Q: What does HSE06 give for the As_N defect in beta-silicon nitride (charge -3, spin 1/2, on the N site with 3 Si at a mean 1.74 Å, about C1 symmetry, nucleus: Si with 4 N at 1.71 to 1.75 Å, 5.29 Å from the atom with the most spin) (remark: this charge is never the stable one; the isotropic part lacks core polarization)?
A: The ²⁹Si isotropic hyperfine coupling constant is -15.0 MHz and the ²⁹Si dipolar hyperfine coupling T (A∥ = a_iso + 2T) is -0.62 MHz.

Q: What does r²SCAN on HSE06 geometries give for interstitial Tc in diamond cubic Si (space group Fd-3m) (charge -1, spin 1, about Td symmetry, nucleus: Si with 4 Si at 2.31 to 2.38 Å and 1 Tc at 2.46 Å, 2.46 Å from the atom with the most spin, mean of 4 alike) (remark: sensitive to the k-mesh; the isotropic part lacks core polarization)?
A: The ²⁹Si isotropic hyperfine coupling constant is -12.9 MHz and the ²⁹Si dipolar hyperfine coupling T (A∥ = a_iso + 2T) is 4.55 MHz.

Task: estimate the PBEsol on HSE06 geometries result for Pb on Si's site in α-quartz SiO2 (space group P3221) (charge +1, spin 1/2, about C1 symmetry, nucleus: Si with 4 O at 1.58 to 1.70 Å, 1.7 Å from the atom with the most spin) (remark: HSE06, which gave the structure, may spread the hole too far; the isotropic part lacks core polarization).
Answer: ²⁹Si isotropic hyperfine coupling constant 23.0 MHz and ²⁹Si dipolar hyperfine coupling T (A∥ = a_iso + 2T) 0.24 MHz

Q: What does DD-PBE0 on HSE06 geometries give for Cl on C's site next to a vacancy of Si in 4H-SiC (space group P63mc) (4H polytype, charge +2, spin 3/2, on the hexagonal site of Si and the quasi-cubic site of C, about Cs symmetry, nucleus: Si with 4 C at 1.84 to 1.90 Å, 1.84 Å from the atom with the most spin) (remark: a state with opposed spins is lower; the ground state is unsure; the isotropic part lacks core polarization)?
A: The ²⁹Si isotropic hyperfine coupling constant is 10.8 MHz and the ²⁹Si dipolar hyperfine coupling T (A∥ = a_iso + 2T) is 0.25 MHz.

Q: What does HSE06 give for Al_Si–V_N in sinoite (disilicon dinitride oxide) (charge +1, spin 1/2, about C1 symmetry, nucleus: Si with 1 O at 1.59 Å and 2 N at 1.69 to 1.70 Å, with the most spin) (remark: this charge is never the stable one; not fully relaxed; the isotropic part lacks core polarization)?
A: The ²⁹Si isotropic hyperfine coupling constant is -235 MHz and the ²⁹Si dipolar hyperfine coupling T (A∥ = a_iso + 2T) is -28.2 MHz.